First-principles data

| Formula | Case | Theory | Remark | W 4f7/2 binding energy (referenced to the Fermi level, calibrated to one measured line) [eV] | Binding energy offset of the tungsten 4f7/2 photoemission peak from the substrate's own peak [eV] | W 4f7/2 initial-state shift vs. the substrate line [eV] | W 4f7/2 core-level shift from the substrate line (final-state part only) [eV] |
|---|---|---|---|---|---|---|---|
| adsorbate-free W(110) | surface W atom (bonded to H and 10 W, and to 2 C of the adsorbate; 0.1 Å above the adsorbate-free surface's top heavy atom) beside intact adsorbed (2,4-dimethylpentadienyl)(ethylcyclopentadienyl)ruthenium, adsorbed at a surface density of 0.88 × 10¹⁴ per cm² | r2SCAN ΔSCF on r2SCAN+rVV10 geometries | its lab check passed, but had no case like this; partly dissociated, with a bond stretched by over 18% | 31.46 | 0.07 | 0.25 | -0.18 |